Calculated properties

At the r²SCAN level, hexagonal perovskite Ba₅Nb₄O₁₅ shows an average polar optical phonon (POP) energy of 63 meV and an average phonon energy of 38 meV.